DFT results

Calculations on a (001)-oriented rock-salt MgO/BeO superlattice (7 and 1 cation planes in turn, stress-free, space group P21, pseudocubic axes a ≤ b, single domain at 0 K and fixed strain) with GGA-PBEsol (remark: not checked against measurements; functionals give different space groups; r2SCAN+rVV10 misses the rise in permittivity seen in real (Be,Mg)O films) yield a permittivity between fields of ±1 MV/cm (normal to the layers) of 13.0, a polarization induced by 1 MV/cm (normal to the layers) of 1.06 μC/cm² and an energy density stored at 1 MV/cm (normal to the layers) of 0.53 J/cm³.

Calculations on the reaction Ru(tmm)(CO)3* + O* → Ru(CH2C(CH)CH2)(CO)3* + OH* on Ru(0001) (tmm: trimethylenemethane) with optB88-vdW//rev-vdW-DF2 (remark: the same calculation in rev-vdW-DF2 missed its lab check) yield an activation barrier from the separately adsorbed reactants of 1.60 eV.

Calculations on the Σ59 (7-13)[11-2] symmetric tilt grain boundary in fcc Ag with r²SCAN (remark: this method missed its lab check) yield a grain boundary energy of 0.581 J/m² and an excess volume per area of 0.35 Å.

With ωB97M-V//ωB97X-D3(BJ), we obtain for the gas-phase EI fragmentation VOCl3 + e⁻ → [VOCl2]⁺ + Cl + 2e⁻ (remark: not checked against measurements) a thermochemical threshold energy at 0 K of 13.14 eV.

Calculations on an O atom (bonded to 1 In and 2 Ga; 2.30 Å from the defect) at an O vacancy holding two H (charge +2; as one H on metal and a hydroxyl; the missing O was bonded to 3 Ga; nearest metals Ga at 2.0 Å, Ga at 2.2 Å, Ga at 2.6 Å, Ga at 3.2 Å and Ga at 3.4 Å) in amorphous indium gallium oxide with an atomic In:Ga ratio of 1:5 with r²SCAN (remark: such values missed their lab check; a learned potential made the glass) yield a quadrupole coupling C_Q of ¹⁷O of 6.14 MHz and a field-gradient asymmetry η of 0.59.

Calculations on the reaction Si-O + HF → Si-F + H-O of one molecule with one Si-O bond in porous organosilica glass (SiCOH) with Me/Si = 2/3 (simulation cell: Si27C18O45H54) (at one 1.63 Å bond picked for a low product, with the attacked Si bonded to 3 O and 1 C, and the leaving O to 2 Si at an angle of 138° to the bond, in the product) with r²SCAN+rVV10 (remark: the glass is a bond-switching model) yield a Bader charge of the attacked Si of 3.15 e, a Bader charge of the leaving O of -1.46 e, a Bader charge of the molecule's F of -0.85 e and a Bader charge of the transferred H of 0.66 e.

With r²SCAN+rVV10//rev-vdW-DF2, we obtain for Si2H6 on Cl-covered, Si-terminated TiSi2(111) (C54 phase, Cl coverage 10.3 nm⁻²) (supercell area of 1.36 nm²) (remark: the same calculation in rev-vdW-DF2 missed its lab check on clean surfaces; the surface itself rearranges; the layer rearranges into a lower form than its reference; an adsorbed state may be short-lived; it may split as it lands; the layer has a lower arrangement that the search missed; may include a further rebuilding of the surface; it binds differently on the clean surface) a change in adsorption energy from the clean surface (positive if weaker) of 0.32 eV.

Calculations on an B interstitial at the Σ3 (111)[1-10] symmetric tilt grain boundary of CsCl-type NiAl (number of solute atoms per unit GB area = 1.76 nm⁻²) with LAK + Landauer transport (remark: the same calculation in r2SCAN missed its lab check on pure metals' clean boundaries; may not be converged) yield a specific resistance added to the clean boundary's of 0.015 fΩ m², a specific resistance of 0.733 fΩ m², a mean electron reflection probability of 44.2 % and a Landauer conductance per area of 0.6023 ×10¹⁵ S/m².

With LAK + Landauer transport, we obtain for the Σ5 (001) twist grain boundary in C11b WSi2 (remark: the same calculation in r2SCAN missed its lab check on pure metals' clean boundaries; a lower structure may exist; sensitive to the cell, as the crystal has few channels) a specific resistance of 18.7 fΩ m², a mean electron reflection probability of 70.3 % and a Landauer conductance per area of 0.03764 ×10¹⁵ S/m².

With r²SCAN+rVV10 on rescaled rev-vdW-DF2 geometries, we obtain for subsurface interstitial H under the Pd(100) surface (1.6 H atoms/nm², most stable site up to 2.15 Å deep) (remark: the same calculation in rev-vdW-DF2 missed its lab check on pure metals) an absorption energy (H taken from gaseous ½ H2, negative if exothermic) of -0.21 eV and an energy relative to H on the surface of 0.37 eV.

Calculations on the cleavage of the acetylacetonate ligand from adsorbed Al(C2H5)2(acac) on Al/Rh-terminated RhAl(110) (both fragments remaining adsorbed) (acac: acetylacetonate) with RPBE//rev-vdW-DF2 (remark: only an estimate, as no saddle converged) yield an energy of the transition state relative to the gas-phase reactant of 1.90 eV.

With rev-vdW-DF2//r²SCAN+rVV10, we obtain for the etch step Cl2(g) → 2 Cl (each on 1 Al and 2 Ru) (Cl2 breaking its Cl-Cl bond) on clean RuAl(110) (1.00 nm² supercell) (remark: not checked against measurements; its electronic state is in doubt; r2SCAN+rVV10's magnetism here may be an artefact) a reaction energy (from the separated reactants to the product) of -4.41 eV.

Calculations on the H-loss channel forming SiF⁻ in DEA to gaseous SiHF with ωB97M-V//ωB97X-D3(BJ) (remark: not checked against measurements) yield a thermochemical threshold energy at 0 K of 2.44 eV.

With r²SCAN, we obtain for an In atom (neighbours O at 2.04, 2.11, 2.18, 2.21 and 2.23 Å; nearest metal Zn at 3.03 Å; 4.99 Å from the defect) at an O vacancy (charge +1; the missing O was bonded to 3 In; nearest metals In at 2.1 Å, In at 2.2 Å, In at 2.3 Å, Zn at 2.9 Å and Ga at 3.4 Å) in amorphous InGaZnO4 (cooled at 3 K/ps) (remark: a learned potential made the glass; this form is never the stable one in HSE06) a net s spin on the atom (in its PAW sphere) of 0.009 electrons, a net p spin on the atom (in its PAW sphere) of 0.005 electrons and a net d spin on the atom (in its PAW sphere) of 0.001 electrons.

Calculations on dissociative ionization of gaseous ZrO2 into ZrO + O⁺ + 2 e⁻ by electron impact with PBE0-D3(BJ)//ωB97X-D3(BJ) (remark: not checked against measurements; a ground state's spin is unsure) yield a thermochemical threshold energy at 0 K of 20.22 eV.

With r²SCAN, we obtain for an O atom (of a hydroxyl; neighbours Ga at 1.87 Å (which has 4 O), Zn at 1.93 Å (4 O); H at 1.012 Å; 1.01 Å from the defect) at interstitial H (charge +1; as a hydroxyl; nearest metals Zn at 2.3 Å, Ga at 2.4 Å, Ga at 2.7 Å, Zn at 2.9 Å and Zn at 3.1 Å) in amorphous phase of In-Ga-Zn-O with 1:1:2 cation stoichiometry (remark: such values missed their lab check; a learned potential made the glass; includes a lasting rearrangement of the glass; the sign means little, as η is near 1) a quadrupole coupling C_Q of ¹⁷O of 4.79 MHz and a field-gradient asymmetry η of 0.81.

Calculations on the first intermediate in the aqueous cleavage of the Si-H bond of Si(GeH3)2(OH)-H (a cluster model of SiGe) by OH⁻ (3 further explicit waters, etchant at 1 mol/L, associative path; at this point: adduct) with B3LYP-D4/C-PCM yield a Si-H distance (bond to the leaving group) of 1.498 Å.

Calculations on MoOI2(a) → MoOI(a) + I(a) on the Mo(110) surface with a preadsorbed oxygen density of 10.7 atoms/nm² (supercell area of 1.12 nm²) with rev-vdW-DF2 (remark: this method missed its lab check on clean surfaces' barriers; the layer rearranges into a higher form than its reference, and a lower one may exist; the layer has a lower arrangement that the search missed; the barrier may be too high, as the path starts above the reactants' lowest state; no saddle, and the path may rise further) yield an energy of the proposed path's top above the separately adsorbed products of 2.46 eV.

With r²SCAN-D4//ωB97X-D3(BJ), we obtain for the gas-phase ion-pair formation e⁻ + CoMe(CO) → Co(CO)⁺ + CH3⁻ + e⁻ (remark: not checked against measurements) a thermochemical threshold energy at 0 K of 10.02 eV.

With harmonic transition-state theory on RPBE//rev-vdW-DF2, we obtain for the reaction Al(CH3CH(CH2)CH3)* + H* → Al* + CH3CH(CH3)CH3* on Al-terminated Al3Ti(110) a log10 of the forward rate constant in s⁻¹ (200 °C, per site at unit coverages) of -4.2, a log10 of the forward rate constant in s⁻¹ (300 °C, per site at unit coverages) of -1.1, a log10 of the forward rate constant in s⁻¹ (400 °C, per site at unit coverages) of 1.0 and a log10 of the backward rate constant in s⁻¹ (300 °C, per site at unit coverages) of -3.7.

Calculations on gaseous SiH3N(C(CH3)(NCH3))(CH3) (10 Pa in a N2 background of 100 Pa) with unimolecular rate theory on ωB97M(2)//PBE0-D3(BJ) (remark: the same calculation in ωB97M-V missed its lab check on main-group rates; faster routes may be missing) yield a log10 of an upper bound on the total one-step unimolecular decomposition rate in s⁻¹ (100 °C) of -20.2, a log10 of an upper bound on the total one-step unimolecular decomposition rate in s⁻¹ (200 °C) of -12.1, a log10 of an upper bound on the total one-step unimolecular decomposition rate in s⁻¹ (300 °C) of -6.8, a log10 of an upper bound on the total one-step unimolecular decomposition rate in s⁻¹ (400 °C) of -3.0 and a temperature at which an upper bound on the total one-step unimolecular decomposition rate reaches 0.01 s⁻¹ of 435 °C.

Calculations on NiCp2 adsorbed on β-Si3N4(0001) with 6.0 NH2 and 6.0 NH per nm² (coverage 0.67 × 10¹⁴ cm⁻², molecular state) with rev-vdW-DF2//r²SCAN+rVV10 (remark: not checked against measurements) yield an adsorption energy (negative if bound) of -0.44 eV.

Calculations on gaseous Si(NEt2)(OMe)3⁺ (doublet, cation of: (diethylamino)trimethoxysilane) with ωB97X-D3(BJ) yield a zero-point energy of 7.357 eV.

Calculations on antipolar Hf0.5Zr0.5O2 (orthorhombic, Pbca, No. 61) with cation-site occupancies of 12.5% Gd and 6.25% Ti and a compensating O-site vacancy fraction of 3.12% (zero external stress, random alloy modelled by one Hf13Zr13Gd4Ti2O62 SQS) with r²SCAN+rVV10 yield an effective coordination number of Gd of 6.6, a mean bond length of Gd of 2.299 Å, an effective coordination number of Hf of 6.7, a mean bond length of Hf of 2.131 Å, an effective coordination number of Zr of 6.5 and a mean bond length of Zr of 2.141 Å.

With r²SCAN + T-matrix and Boltzmann transport, we obtain for arsenic substituting for germanium in argutite (germanium oxide) (charge state +1, free-carrier scattering neglected, defect concentration 1 × 10²⁰ cm⁻³, directionally averaged) (remark: this method missed its lab check on dopants that give free carriers; the defect's scattering is probably a little low; the change in the bonds probably reaches beyond the atoms calculated) a lattice thermal conductivity at 200 K of 89.9 W/(m K), a lattice thermal conductivity at 400 K of 36.0 W/(m K) and a lattice thermal conductivity at 600 K of 22.6 W/(m K).

With rev-vdW-DF2, we obtain for a lone Mo adatom on the bare (001) facet of tetragonal W2N (isotypic with β-Mo2N) (remark: the adatom is metastable, as it's lower once it enters or rearranges the surface; the surface is metastable, as it has a lower form) a distance to the nearest W atom (at its lowest site) of 2.55 Å, a height above the clean surface's outermost atom (at its lowest site) of 1.35 Å, a Bader charge (at its lowest site) of -0.06 e and a magnitude of its Hirshfeld spin moment (at its lowest site) of 0.00 μB.

Calculations on the removal of one surface atom as H2O(g) on rearranged hydroxylated (OH-terminated) hexagonal La2O3(0001) surface at an adsorbed HCl coverage of 6.7 nm⁻² (1.20 nm² supercell) with RPBE//r²SCAN+rVV10 (remark: not checked against measurements; a rebuilt layer, which a real surface needn't reach; an upper bound) yield a removal energy (at the easiest site found, with any ligands taken from the surface) of 0.34 eV.

With transition-state theory on r²SCAN+rVV10, we obtain for one NH3 molecule in SiOCN (amorphous, 11 at% H, model formula Si40O40N18C10H14) (one cell's permeation bottleneck, inside a 10 Si/4 C/6 O ring, center 1.13 Å from the nearest original glass atom position, tightest contact 1.95 Å from H to H) (remark: not checked against measurements; the glass is a bond-switching model; uncertain by an order of magnitude or more; a real film may be far more permeable) a log10 of the permeability in mol/(m s Pa) (that cell's, dilute gas, 200 °C) of -21.6 and a log10 of the permeability in mol/(m s Pa) (that cell's, dilute gas, 400 °C) of -19.7.

Calculations on gaseous BH2(NHMe) (name: (methylamino)borane) with ωB97M-V without VV10//ωB97X-D3(BJ) (remark: not checked against measurements) yield a mean static electronic polarizability of 5.80 Å³.

With detailed balance with unit sticking on RPBE//rev-vdW-DF2, we obtain for P(CH3)3 adsorbed on Cu(111) (remark: the same calculation in rev-vdW-DF2 missed its lab check on binding energies) a log10 of the desorption rate constant in s⁻¹ (200 °C) of 12.2, a log10 of the desorption rate constant in s⁻¹ (300 °C) of 12.8 and a log10 of the desorption rate constant in s⁻¹ (400 °C) of 13.3.

Calculations on the reaction O-HfBr3* + H2S → O-HfBr2(SH)* + HBr (co-reactant's ligand exchange; following O-H* + HfBr4 → O-HfBr3* + HBr; the grafted Hf is bonded to one O and one OH of the surface) on α-cristobalite SiO2(101) with 4.9 single silanols per nm² (1.63 nm² cell) with transition-state theory on RPBE//r²SCAN+rVV10 (remark: r2SCAN+rVV10 missed its lab check on barriers; the products lie above the transition state) yield a log10 of the rate of crossing the barrier in s⁻¹ (from the gas at 1 Torr, per free site, 100 °C) of -10.6, a log10 of the rate of crossing the barrier in s⁻¹ (from the gas at 1 Torr, per free site, 200 °C) of -8.1, a log10 of the rate of crossing the barrier in s⁻¹ (from the gas at 1 Torr, per free site, 300 °C) of -6.4 and a log10 of the rate of crossing the barrier in s⁻¹ (from the gas at 1 Torr, per free site, 400 °C) of -5.2.

With rev-vdW-DF2, we obtain for SiF2* → SiF* + F* on the Si-terminated Mo5Si3(110) surface (remark: not checked against measurements) a reaction energy (each species adsorbed separately) of 0.50 eV.